Relaxed structures from a DFT study of the aqueous cleavage of the In-O bond of In(OH)2(H2O)-OIn(OH)2(H2O) (a cluster model of In2O3) by H2O2 (keeping its O-O bond); 3 further explicit waters

They can include metastable forms and fragments. Learned potentials proposed many of the starting structures.

An intermediate (16 H, 2 In and 12 O atoms, singlet), relaxed in B3LYP-D4 in a continuum of water:
30
pbc="F F F"
O 2.381 0.721 0.973
In 0.743 0.078 2.087
O 0.473 0.109 4.118
O -0.094 2.147 1.844
O -0.785 -0.561 0.757
In -0.857 0.221 -1.296
O 1.709 -2.716 -0.533
O -1.392 1.373 -3.002
O -3.025 -0.657 -1.313
O -1.562 2.003 -0.204
O -1.418 3.174 -1.066
O -0.061 -1.558 -2.092
O 1.572 -2.057 2.007
O 1.269 1.049 -1.326
H 3.056 0.027 0.933
H 0.818 -0.711 4.504
H -0.643 2.425 2.594
H 1.01 -2.709 2.455
H 1.025 -2.265 -1.128
H -0.773 -2.182 -2.295
H -3.449 -0.62 -0.439
H -3.622 -0.174 -1.908
H -0.708 2.166 1.001
H -1.418 2.733 -1.964
H 2.571 -2.461 -0.894
H -0.664 1.384 -3.64
H -0.794 -1.53 0.721
H 1.619 -2.342 1.038
H 1.764 0.931 -0.438
H 1.255 2.004 -1.496

An intermediate (16 H, 2 In and 12 O atoms, singlet), relaxed in B3LYP-D4 in a continuum of water:
30
pbc="F F F"
O 0.031 3.847 -1.87
In -0.072 1.881 -1.298
O -3.153 -0.016 0.506
O -2.351 1.878 -1.136
O -0.046 1.233 0.718
In 0.801 -0.725 1.267
O 2.657 -0.04 0.512
O 0.973 -0.456 3.337
O 1.659 -2.913 1.534
O 0.642 -1.677 -0.977
O -0.476 -2.591 -1.046
O -0.033 0.209 -2.548
O 2.169 1.723 -1.238
O -1.153 -1.58 1.224
H -0.859 4.23 -1.863
H -2.404 -0.606 0.826
H -2.802 1.75 -1.986
H 2.599 2.549 -0.965
H 3.17 -0.776 0.146
H 1.815 -0.02 3.534
H 1.844 -3.342 0.682
H 2.502 -2.928 2.016
H 0.367 -0.929 -1.639
H -0.934 -2.355 -0.176
H -0.922 0.021 -2.885
H -3.54 0.369 1.306
H -0.933 1.303 1.106
H 2.429 1.004 -0.53
H -2.675 1.141 -0.526
H -1.303 -2.183 1.967

The products' complex (16 H, 2 In and 12 O atoms, singlet), relaxed in B3LYP-D4 in a continuum of water:
30
pbc="F F F"
O -1.917 -1.635 0.887
In -1.001 -0.356 2.291
O -1.886 -0.603 4.138
O 0.399 1.192 2.475
O 0.812 -1.713 2.182
In 0.717 0.058 -1.636
O -0.228 1.31 -3.413
O 1.683 -1.021 -0.076
O 1.478 -0.984 -3.272
O 0.644 2.44 0.222
O -0.288 1.649 -0.567
O 2.382 1.687 -1.606
O -2.138 1.252 1.156
O -1.233 -1.019 -1.475
H -1.641 -2.549 1.057
H -2.587 -1.269 4.072
H 1.237 0.831 2.801
H -2.947 0.905 0.747
H -0.602 0.765 -4.124
H 2.617 -0.77 -0.025
H -1.488 1.445 0.388
H 2.013 -1.72 -2.94
H 2.027 2.173 -0.814
H 0.626 1.96 1.122
H 3.25 1.341 -1.344
H -0.956 1.876 -3.108
H 1.212 -1.472 1.247
H 0.573 -2.653 2.144
H -1.505 -1.299 -0.511
H -1.254 -1.823 -2.017

The reactants' complex (16 H, 2 In and 12 O atoms, singlet), relaxed in B3LYP-D4 in a continuum of water:
30
pbc="F F F"
O 2.576 -0.034 -0.173
In 1.07 0.083 1.569
O -0.562 0.084 2.916
O 0.28 1.912 0.448
O -0.024 -1.215 0.238
In -0.648 -0.746 -1.791
O -2.551 -0.162 -1.164
O -0.275 -2.57 -2.684
O 2.577 1.087 2.6
O -2.776 0.93 1.87
O -2.405 1.641 0.667
O 2.024 -1.924 2.3
O -1.365 -0.161 -3.982
O 0.803 0.771 -1.903
H 3.307 0.593 -0.052
H -0.348 0.606 3.704
H 0.436 1.706 -0.514
H -1.529 0.791 -4.087
H -2.507 0.934 -0.066
H 0.113 -3.166 -2.025
H -0.708 1.899 0.559
H 2.224 1.403 3.445
H -1.883 0.624 2.261
H -0.707 -0.381 -4.663
H 1.411 -2.678 2.28
H 2.35 -1.88 3.215
H -0.745 -1.648 0.72
H -3.111 0.087 -1.915
H 2.057 0.29 -0.975
H 0.917 1.125 -2.797
